Calculated properties

| Crystal | Space group | Theory | Result |
|---|---|---|---|
| rhombohedral RhAc2Cl | R-3m | r2SCAN+rVV10 | plasma energy 2.06 eV; root-mean-square Fermi velocity 5.21 ×10⁵ m/s; interconnect figure of merit ρλ 62.5 ×10⁻¹⁶ Ω m²; ħω_p,min 0.61 eV; maximum plasma frequency 2.48 eV; resistivity scaling figure of merit ρλ for the best axis 43.2 ×10⁻¹⁶ Ω m² |
| Mg$_2$Ru$_2$As | P4/mbm | DFT (r2SCAN) | plasma energy 3.36 eV; root-mean-square Fermi velocity 5.05 ×10⁵ m/s; interconnect figure of merit ρλ 23.5 ×10⁻¹⁶ Ω m²; ħω_p,min 2.53 eV; maximum plasma frequency 4.60 eV; resistivity scaling figure of merit ρλ for the best axis 14.2 ×10⁻¹⁶ Ω m² |
| V2Mo3 | R-3m | DFT (r2SCAN) | plasma energy 5.90 eV; root-mean-square Fermi velocity 5.78 ×10⁵ m/s; interconnect figure of merit ρλ 8.97 ×10⁻¹⁶ Ω m²; ħω_p,min 5.12 eV; maximum plasma frequency 6.25 eV; resistivity scaling figure of merit ρλ for the best axis 8.24 ×10⁻¹⁶ Ω m² |
| Y$_6$Ge$_3$TeSe$_2$ | C2/m | r2SCAN+rVV10 | plasma energy 1.91 eV; root-mean-square Fermi velocity 5.45 ×10⁵ m/s; interconnect figure of merit ρλ 76.4 ×10⁻¹⁶ Ω m²; ħω_p,min 1.74 eV; maximum plasma frequency 2.02 eV; resistivity scaling figure of merit ρλ for the best axis 69.0 ×10⁻¹⁶ Ω m² |
| Li$_2$RhPtCd$_2$In$_2$ | P-4m2 | DFT (r2SCAN) | plasma energy 6.77 eV; root-mean-square Fermi velocity 9.43 ×10⁵ m/s; interconnect figure of merit ρλ 10.5 ×10⁻¹⁶ Ω m²; ħω_p,min 6.55 eV; maximum plasma frequency 6.88 eV; resistivity scaling figure of merit ρλ for the best axis 10.1 ×10⁻¹⁶ Ω m² |
| VFeCoZn | F-43m | DFT (r2SCAN) | plasma energy 2.83 eV; root-mean-square Fermi velocity 3.09 ×10⁵ m/s; interconnect figure of merit ρλ 20.5 ×10⁻¹⁶ Ω m² |
| TaCu$_2$Zn | P4/mmm | DFT (r2SCAN) | plasma energy 7.13 eV; root-mean-square Fermi velocity 6.50 ×10⁵ m/s; interconnect figure of merit ρλ 6.86 ×10⁻¹⁶ Ω m²; ħω_p,min 6.05 eV; maximum plasma frequency 7.61 eV; resistivity scaling figure of merit ρλ for the best axis 6.02 ×10⁻¹⁶ Ω m² |
| Ba$_2$Pd$_6$CuSi | C2/m | DFT (r2SCAN) | plasma energy 3.29 eV; root-mean-square Fermi velocity 5.22 ×10⁵ m/s; interconnect figure of merit ρλ 24.3 ×10⁻¹⁶ Ω m²; ħω_p,min 2.96 eV; maximum plasma frequency 3.56 eV; resistivity scaling figure of merit ρλ for the best axis 20.7 ×10⁻¹⁶ Ω m² |